Calculated properties

r2SCAN predicts that ordered Ge0.125Si0.875O2 in P3121 has a bulk modulus of 40 GPa.